Calculated properties

Calculations on a (100)-oriented surface of tetragonal Al<sub>2</sub>BiLaO<sub>6</sub> in I-42m, no. 121 (slab thickness = 5.4 Å) with PBE yield a surface energy per unit area of 0.87 J m-2.

Calculations on a (11-20)-oriented surface of hexagonal AlB<sub>2</sub> in P6/mmm, no. 191 (slab thickness = 10.5 Å) with SevenNet-0 (machine-learned potential) yield a surface energy per unit area of 1.43 J m-2.